First-principles data

Ce in a {Ca₁₁Y₁}[Al₄Sc₃Mg₁](Si₉Ge₃)O₄₈ host by ΔSCF with PBEsol -> emission energy Eem 2.497 eV
{Ca8Lu4}[Hf8](Al12)O48:Ce by ΔSCF with PBEsol -> emission energy Eem 2.862 eV